First-principles data

Formula	Space group	System	Method	Remark	Calculated bandgap [eV]	expt.
vanadium-gallium	P63/mmc	on the lattice of V3Sn	PBEsol	-	0.00	unstrained V3Ga (β, Cr3Si type, Pm-3n): band gap 0 eV (a metal, no gap)
Ca4SnSiO8	Cmmm	on the lattice of Ca4SiGeO8	HSE06	doubtful: two programs disagree under PBEsol	6.06	-
W3Pb	Pm-3n	+1% biaxial strain in the (111) plane	r2SCAN	-	0.00	-
LaZn3Al	I4mm	-1.6% uniaxial strain along [110]	WC	-	0.00	-
Cr2Ir2C	R-3m	-	PBEsol	-	0.00	-
Rb2ZnH4	I4/mmm	-	DD-RSH-CAM	-	3.64	-
CrSb2O6	P42/mnm	-	PBEsol+DMFT	-	0.00	-
Sc2SeO5	Aem2	-	r2SCAN+rVV10	-	3.86	-
Pt4Cu3	R3	-	HSE12s	-	0.00	-
W3Se2Te4	P-6m2	on the lattice of V3Se2Te4	r2SCAN	-	0.19	-
C12H14Cl4N4O2Pt	P-1	at 3 GPa	rVV10	-	1.53	-
Mo3Nb7	C2/m	-	HISS	-	0.00	-
MgSc3O	Cmcm	-	vdW-DF3-opt2	-	0.00	-
Rb2MgMnF6	Fm-3m	spins alternating (111) planes	r2SCAN-L	-	3.44	-
In2AlP2As	P3m1	-	r2SCAN	-	1.06	-
C22H24S2	P-1	at 2 GPa	rVV10	-	2.31	-